formula  space group  case  method  remark  result
baddeleyite-type hafnium oxide  -  La substituting for Hf (La_Hf), N↑ − N↓ equivalent to 3 μB at q = +2 and 2 μB at q = +1  DD-r²SCAN  the same atoms are lower as another defect; such values missed their lab check  vertical emission energy for radiative capture of an electron by the defect in charge state +2 4.48 eV
β-silicon nitride  -  Cd substituting for Si (Cd_Si), N↑ − N↓ equivalent to 1 μB at q = -1 and 0 μB at q = -2  r²SCAN  such energies were too low in their lab check  vertical emission energy for radiative capture of an electron by the defect in charge state -1 3.31 eV; E_opt (vertical), hole photoionization to the valence band from charge -1 1.67 eV
4H-silicon carbide  -  Be substituting for C (Be_C), C(k) site, total magnetization 2 μ_B (q = 0) and 1 μ_B (q = -1)  r²SCAN  the same atoms are lower as another defect; the spin is unsure; such energies were too low in their lab check  vertical emission energy for radiative capture of an electron by the defect in charge state 0 0.89 eV; vertical photoionization energy for electron emission from charge state -1 1.70 eV; vertical optical emission energy, defect to valence band, charge -1 before capture 0.90 eV; E_opt (vertical), hole photoionization to the valence band from charge 0 1.72 eV
monoclinic zirconia  -  F at an interstitial site (F_i), total spin moment of 2 μB in the +1 charge state and 1 μB in the 0 charge state, with a metastable structure in the 0 charge state  DD-r²SCAN  the same atoms are lower as another defect; such values missed their lab check  vertical emission energy for radiative capture of an electron by the defect in charge state +1 3.32 eV
silicon  -  vacancy-Li pair (Va_Si–Li_i), N↑ − N↓ equivalent to 3 μB at q = 0 and 2 μB at q = -1  r²SCAN  the spin is unsure; such energies were too low in their lab check  vertical emission energy for radiative capture of an electron by the defect in charge state 0 0.20 eV; vertical photoionization energy for electron emission from charge state -1 0.41 eV; vertical optical emission energy, defect to valence band, charge -1 before capture 0.36 eV; E_opt (vertical), hole photoionization to the valence band from charge 0 0.58 eV
alpha-quartz silica  P3_221  Cr substituting for Si (Cr_Si), N↑ − N↓ equivalent to 2 μB at q = 0 and 3 μB at q = -1  DD-r²SCAN  such values missed their lab check  vertical emission energy for radiative capture of an electron by the defect in charge state 0 3.08 eV; vertical photoionization energy for electron emission from charge state -1 6.69 eV; vertical optical emission energy, defect to valence band, charge -1 before capture 3.89 eV; E_opt (vertical), hole photoionization to the valence band from charge 0 7.50 eV